Simulation summary

r2SCAN meta-GGA run on amorphous InGaZnO4 (cooled at 3 K/ps), In atom (bonded to 5 O and 1 H; to 6 O without the defect; 2.19 Å from the defect) at an O vacancy holding one H (charge +1; as H on metal; the missing O was bonded to 3 In; nearest metals In at 2.1 Å, In at 2.1 Å, In at 2.2 Å, Zn at 2.9 Å and Ga at 3.4 Å) (remark: such values missed their lab check, which had only other elements; a learned potential made the glass) finished: ¹¹⁵In quadrupole coupling C_Q (eQV_zz/h) = -206 MHz, quadrupole asymmetry parameter η = 0.35